First-principles data

BaB<sub>8</sub>C<sub>2</sub>N<sub>6</sub> (Pnnm) by r²SCAN -> theoretical VBM–CBM gap 1.84 eV
ThTaN<sub>3</sub> (R-3c) by r²SCAN -> theoretical VBM–CBM gap 0.97 eV